Simulation summary

When the gas-phase reaction SnCl3(SMe) → SnCl3 + SMe is calculated with a collision-limit estimate on ωB97M(2)//PBE0-D3(BJ) (remark: not checked against measurements), the log10 of the upper limit to the high-pressure-limit rate constant (s⁻¹) at 200 °C is -11.7, the log10 of the upper limit to the high-pressure-limit rate constant (s⁻¹) at 300 °C is -6.4 and the log10 of the upper limit to the high-pressure-limit rate constant (s⁻¹) at 400 °C is -2.7.

When the gas-phase reaction Ge(CF3)Cl3 → Ge(CF3)Cl2 + Cl is calculated with a collision-limit estimate on PBE0-D3(BJ) (remark: not checked against measurements), the log10 of the upper limit to the high-pressure-limit rate constant (s⁻¹) at 200 °C is -23.6, the log10 of the upper limit to the high-pressure-limit rate constant (s⁻¹) at 300 °C is -16.4 and the log10 of the upper limit to the high-pressure-limit rate constant (s⁻¹) at 400 °C is -11.3.